Crystal; Symmetry; System; Method; Result
orthorhombic CsAu₃; Cmcm; -; r2SCAN meta-GGA; ΔHf -0.27 eV per atom
orthorhombic Pt₃Al₅Si; Imm2; species: O2; r2SCAN meta-GGA; "−ΔE_rxn for O₂ uptake 10.52 eV per molecule; O₂ uptake by weight in the first reaction step 1.6 %"
cubic RbCaI₃; Pm-3m; -; r2SCAN meta-GGA; magnetization M 0.00 μB per atom
orthorhombic V₂O₅; P2₁2₁2₁; -; r2SCAN meta-GGA; decomposition energy ΔEd (compound minus competing phases) 35 meV per atom
LiCm2HO3; Immm; -; r2SCAN meta-GGA; "density ρ 11.53 g cm⁻³; decomposition energy ΔEd (compound minus competing phases) 9 meV per atom; crystal binding energy relative to isolated atoms 5.50 eV per atom"
tetragonal Ga₄GeSiTe₂; I-4; -; a fit to the RPA's screening (on r²SCAN's bands); screening parameter μ 1.16 Å⁻¹
monoclinic RbBiCl₂F₂; P2₁/m; -; r²SCAN+rVV10; "density ρ 4.39 g cm⁻³; decomposition energy ΔEd (compound minus competing phases) 60 meV per atom; crystal binding energy relative to isolated atoms 3.50 eV per atom"
rhombohedral Rb₂Sn₂O₃; R-3m; -; HSE06 hybrid DFT; "theoretical minimum direct energy gap 1.79 eV; theoretical band-gap energy (incl. SOC) 1.69 eV; density ρ 4.58 g cm⁻³; decomposition energy ΔEd (compound minus competing phases) -57 meV per atom"